Simulation summary

gaseous CrF4⁺, cation of: chromium tetrafluoride by ωB97M-V//ωB97X-D3(BJ) => multiplicity of the electronic ground state 2
gaseous PH(CF3)⁺, rearranged, cation of: hydrido(trifluoromethyl)phosphorus by ωB97M-V//ωB97X-D3(BJ) => multiplicity of the electronic ground state 1
gaseous WH2Cl2, name: dichlorodihydridotungsten by ωB97M-V//ωB97X-D3(BJ) => multiplicity of the electronic ground state 3
gaseous Mo(MeCp)(NO)⁺, cation of: (methylcyclopentadienyl)(nitrosyl)molybdenum by ωB97M-V//ωB97X-D3(BJ) (remark: spin-contaminated) => multiplicity of the electronic ground state 2
gaseous OsOF3, name: trifluorooxoosmium by ωB97M-V//ωB97X-D3(BJ) => multiplicity of the electronic ground state 2
gaseous Fe(CO)3(OH2)⁻, in loosely held pieces, anion of: aquatricarbonyliron by ωB97M-V//ωB97X-D3(BJ) (remark: a ground state's spin is unsure) => multiplicity of the electronic ground state 2
gaseous Ti(NMe2)⁺, cation of: (dimethylamido)titanium by ωB97M-V//ωB97X-D3(BJ) => multiplicity of the electronic ground state 3
gaseous In(AsH3)⁻, anion of: (arsine)indium by ωB97M-V//ωB97X-D3(BJ) => multiplicity of the electronic ground state 3
gaseous MoCl5(thf), thf: tetrahydrofuran by ωB97M-V//PBE0-D3(BJ) => ground-state spin multiplicity (2S+1) 2
gaseous FeCl⁺, cation of: iron monochloride by ωB97M-V//ωB97X-D3(BJ) => multiplicity of the electronic ground state 5
gaseous W(CO)5(CNMe), CNMe: methyl isocyanide by ωB97M-V//PBE0-D3(BJ) => ground-state spin multiplicity (2S+1) 1
gaseous CoF4⁻, anion of: cobalt tetrafluoride by ωB97M-V//ωB97X-D3(BJ) => multiplicity of the electronic ground state 5
gaseous GeI3 by ωB97M-V//PBE0-D3(BJ) => ground-state spin multiplicity (2S+1) 2
gaseous SiF(OSiH3), name: fluoro(siloxo)silicon by ωB97M-V//ωB97X-D3(BJ) => multiplicity of the electronic ground state 1
gaseous IrOBr3, name: tribromooxoiridium by ωB97M-V//ωB97X-D3(BJ) => multiplicity of the electronic ground state 1
gaseous Te(CF3)⁺, cation of: (trifluoromethyl)tellurium by ωB97M-V//ωB97X-D3(BJ) => multiplicity of the electronic ground state 3
gaseous SiMe(NCO), name: (isocyanato)(methyl)silicon by ωB97M-V//ωB97X-D3(BJ) => multiplicity of the electronic ground state 1
gaseous RuH2(PF3)2⁻, anion of: dihydridobis(trifluorophosphine)ruthenium by ωB97M-V//ωB97X-D3(BJ) => multiplicity of the electronic ground state 2
gaseous PtClF5 by ωB97M-V//ωB97X-D3(BJ) => ground-state spin multiplicity (2S+1) 3
gaseous V(NEtMe)⁻, anion of: (ethylmethylamido)vanadium by ωB97M-V//ωB97X-D3(BJ) => multiplicity of the electronic ground state 4
gaseous IrS, name: iridium monosulfide by ωB97M-V//ωB97X-D3(BJ) => multiplicity of the electronic ground state 4
gaseous PCl by ωB97M-V//PBE0-D3(BJ) => ground-state spin multiplicity (2S+1) 3
gaseous ZrF, name: zirconium monofluoride by ωB97M-V//ωB97X-D3(BJ) (remark: a ground state's spin is unsure) => multiplicity of the electronic ground state 2
gaseous Ru(CO)4(PEt3) by ωB97M-V//PBE0-D3(BJ) => ground-state spin multiplicity (2S+1) 1
gaseous RhF(CO)2⁺, cation of: dicarbonylfluororhodium by ωB97M-V//ωB97X-D3(BJ) => multiplicity of the electronic ground state 2
gaseous Mo(CO)3(PMe3), name: tricarbonyl(trimethylphosphine)molybdenum by ωB97M-V//ωB97X-D3(BJ) => multiplicity of the electronic ground state 1
gaseous MoCp(NH2), name: amido(cyclopentadienyl)molybdenum by ωB97M-V//ωB97X-D3(BJ) => multiplicity of the electronic ground state 3
gaseous [Ag(OEt)]2 by ωB97M-V//PBE0-D3(BJ) => ground-state spin multiplicity (2S+1) 1
gaseous WOBr2⁺, cation of: dibromooxotungsten by ωB97M-V//ωB97X-D3(BJ) => multiplicity of the electronic ground state 2
gaseous Mn(CO)⁻, anion of: carbonylmanganese by ωB97M-V//ωB97X-D3(BJ) (remark: spin-contaminated) => multiplicity of the electronic ground state 5
gaseous RuS⁺, cation of: ruthenium monosulfide by ωB97M-V//ωB97X-D3(BJ) (remark: a ground state's spin is unsure) => multiplicity of the electronic ground state 6
gaseous PHEt⁺, rearranged, cation of: ethylhydridophosphorus by ωB97M-V//ωB97X-D3(BJ) => multiplicity of the electronic ground state 1